Calculations on InAs (indium arsenide) (space group F4̄3m) (relaxed [100] tensile loading at a fixed hydrostatic pressure of 4 GPa, with the pressurized crystal as the stress and strain reference) with r2SCAN yield a lowest normal-mode frequency of a small supercell at tensile strain ε = 17.5% (centre-of-mass translations omitted, negative for an unstable mode) of 1.08 THz.